1. SnSrN2 (I-42d), keeping the CaSnN2 lattice: r2SCAN (remark: without LO-TO splitting) highest Γ-point phonon frequency 751 cm-1
2. ZnHg2Cd2Se5 (Cm), +1.5% (001) biaxial strain: Stillinger-Weber (force field) (remark: without LO-TO splitting) highest Γ-point phonon frequency 297 cm-1
3. ZnSc2Nb3 (P4/mmm): HSE06 (remark: without LO-TO splitting) highest Γ-point phonon frequency 212 cm-1
4. BiCu2LiS4 (I-42m), -1.5% (001) biaxial strain: PBEsol (remark: without LO-TO splitting) highest Γ-point phonon frequency 438 cm-1